First-principles data

Co8Pt (space group I4/mmm) | PBEsol | formation energy from the elements: 0.00 eV/atom
Ba4GaO (space group Pmn21) | PBEsol | formation energy from the elements: -0.96 eV/atom
monoclinic CoMn₂S₃O₃ (space group Cm) | HSE06 (remark: doubtful: it includes the strain energy of another functional's geometry) | formation energy from the elements: -0.73 eV/atom
tetragonal Ni₂RuY₃ (space group P4/mmm) | SOGGA (remark: doubtful: it includes the strain energy of another functional's geometry) | formation energy from the elements: -0.31 eV/atom
triclinic Ga₃AlIn₂N₂As₄ (space group P1) | PBEsol | formation energy from the elements: -0.20 eV/atom
tetragonal Al₃NiCuPt₃ (space group I4mm) | PET-OMat-S (machine-learned potential) | formation energy from the elements: -0.50 eV/atom
InSnSe3 (space group P-1) | optPBE-vdW (remark: doubtful: it includes the strain energy of another functional's geometry) | formation energy from the elements: -0.37 eV/atom
GaS (space group C2/m) | r2SCAN (remark: doubtful: it includes the strain energy of another functional's geometry) | formation energy from the elements: -0.76 eV/atom; vs experimental value: GaS (P63/mmc): formation enthalpy = -46.4 kcal/mol, or -1.01 eV/atom (298 K, combustion calorimetry)
triclinic Mg₂AsP₇ (space group P1) | PBEsol | formation energy from the elements: -0.30 eV/atom
monoclinic VHf₃S₄Se₄ (space group Pm), atomically thin sheet, 1 monolayer | r2SCAN (remark: doubtful: it includes the strain energy of another functional's geometry) | formation energy from the elements: -1.46 eV/atom
orthorhombic Sc₃CP (space group Cmcm) | r²SCAN+D3(BJ) | formation energy from the elements: -1.11 eV/atom
rhombohedral In₂ScSe₄ (space group R3̄m) | HSE06+D3(BJ) (remark: doubtful: it includes the strain energy of another functional's geometry) | formation energy from the elements: -0.98 eV/atom
tetragonal AgY₄Cd₂Mg (space group I4mm) | r2SCAN | formation energy from the elements: -0.33 eV/atom
hexagonal Cu₅Au (space group P6̄2m) | WC (remark: doubtful: it includes the strain energy of another functional's geometry) | formation energy from the elements: 0.00 eV/atom
trigonal Hf₃CdMg₂N₆ (space group P31m) | RPA@r²SCAN | formation energy from the elements: -1.28 eV/atom
monoclinic MnLi₂TeO₆ (space group C2) | r2SCAN | formation energy from the elements: -1.78 eV/atom
PdAuCu2Sn2 (space group Imma) | r2SCAN | formation energy from the elements: -0.13 eV/atom
monoclinic Ti₃ZrB₂ (space group Cm) | mBEEF | formation energy from the elements: -0.46 eV/atom
triclinic In₃Hg₂Ag₃Te₆Se₂ (space group P1) | r2SCAN | formation energy from the elements: -0.35 eV/atom
Co4Cu3PtNi6 (space group P1) | HSE06 (remark: doubtful: it includes the strain energy of another functional's geometry) | formation energy from the elements: -0.05 eV/atom
orthorhombic BiBa₂Li₂Sb (space group Imma) | PBEsol | formation energy from the elements: -0.93 eV/atom
monoclinic Ga₂InMgAu₄Y₈ (space group P2/m) | PET-MAD-S 1.6 (machine-learned potential) | formation energy from the elements: -0.72 eV/atom
rhombohedral Sb₄SiSe₂S₆ (space group R3m) | PBEsol+D3 | formation energy from the elements: -0.37 eV/atom
orthorhombic Bi₄Y₅Sb (space group Immm) | vdW-DF-C09 (remark: doubtful: it includes the strain energy of another functional's geometry) | formation energy from the elements: -1.04 eV/atom
SrLaZn2Si2 (space group P-3m1) | HSE06 (remark: doubtful: it includes the strain energy of another functional's geometry) | formation energy from the elements: -0.58 eV/atom
tetragonal SnIn₃ (space group I4/mmm) | PBEsol | formation energy from the elements: 0.00 eV/atom
monoclinic Cd₂Mg₂SeTe₃ (space group Pm) | PET-MAD-S 1.6 (machine-learned potential) | formation energy from the elements: -0.89 eV/atom
triclinic Sn₃Pt₄GeSe₄ (space group P1) | r2SCAN | formation energy from the elements: -0.62 eV/atom
orthorhombic CdMgSSe (space group Pmn2₁) | r2SCAN | formation energy from the elements: -1.19 eV/atom
hexagonal Sr₆SiSn₂ (space group P6̄2m) | LDA (remark: doubtful: it includes the strain energy of another functional's geometry) | formation energy from the elements: -0.63 eV/atom
rhombohedral Co₃Fe₃Mn (space group R3m) | PBEsol | formation energy from the elements: 0.04 eV/atom
monoclinic TaLaN₂O (space group P2₁/m) | r2SCAN | formation energy from the elements: -2.15 eV/atom